First-principles data

Crystal & System & Theory & Remark & Quadrupolar coupling C_Q(²H) [MHz] & Quadrupolar asymmetry parameter η$_{Q}$ \\
\hline
InGaZnO$_{4}$ (amorphous) & H atom (neighbours Zn at 1.62 Å (which has 4 O), Zn at 1.70 Å (2 O); nearest O at 2.63 and 2.67 Å) at an O vacancy with one H 2.1 Å away (charge -1; as H on metal; the missing O was bonded to 1 Ga and 2 Zn; the metals nearest to the vacant site are Zn at 1.4 Å, Ga at 1.6 Å, Zn at 2.8 Å, Zn at 3.4 Å and Zn at 3.6 Å) & HSE06 on r2SCAN geometries & such values missed their lab check, which had only other elements; a learned potential made the glass; metals trap two of the electrons, and in HSE06 such forms are almost never as stable as charge +1 & 0.081 & 0.21 \\
amorphous Ga-Zn oxide (Ga:Zn = 1:5) & H atom (neighbours Zn at 1.62 Å (which has 3 O), Zn at 1.68 Å (3 O); nearest O at 2.57 and 2.81 Å) at an O vacancy holding one H (charge +1; as H on metal; the missing O was bonded to 1 Ga and 2 Zn; nearest metals Zn at 1.7 Å, Zn at 1.8 Å, Ga at 2.9 Å, Zn at 3.0 Å and Zn at 3.5 Å) & r²SCAN & such values missed their lab check, which had only other elements; a learned potential made the glass & 0.091 & 0.09 \\
amorphous multicomponent oxide with In, Ga and Zn cations in a mole ratio of 4:1:1 & H atom (of a hydroxyl; nearest O at 0.985 and 1.81 Å; its O has In at 2.14 Å (which has 6 O), In at 2.21 Å (5 O)) at interstitial H (charge -1; as a hydroxyl; nearest metals In at 2.6 Å, In at 2.7 Å, In at 2.7 Å, In at 3.0 Å and In at 3.1 Å) & LAK on r2SCAN geometries & such values missed their lab check, which had only other elements; a learned potential made the glass; it may ionize in a larger cell; metals trap two of the electrons, and in HSE06 such forms are almost never as stable as charge +1 & 0.235 & 0.03 \\
amorphous In-Ga-Zn oxide (In:Ga:Zn = 3:1:1) & H atom (neighbours Zn at 1.68 Å (which has 3 O), Zn at 1.82 Å (3 O), In at 2.25 Å (5 O); nearest O at 2.55 and 2.75 Å) at an O vacancy holding one H (charge +1; as H on metal; the missing O was bonded to 2 In and 2 Zn; nearest metals Zn at 1.9 Å, Zn at 1.9 Å, In at 2.1 Å, In at 2.5 Å and Zn at 3.7 Å) & LAK on r2SCAN geometries & such values missed their lab check, which had only other elements; a learned potential made the glass & 0.051 & 0.67 \\
amorphous Ga-Zn oxide (Ga:Zn = 5:1) & H atom (neighbours Ga at 1.62 Å (which has 3 O), Ga at 1.75 Å (4 O); nearest O at 2.46 and 2.52 Å; H at 2.13 Å) at an O vacancy holding two H (charge 0; as two H on metals; the missing O was bonded to 3 Ga; nearest metals Ga at 1.7 Å, Ga at 1.9 Å, Ga at 2.3 Å, Ga at 3.3 Å and Ga at 3.4 Å) & r²SCAN & such values missed their lab check, which had only other elements; a learned potential made the glass & 0.086 & 0.34 \\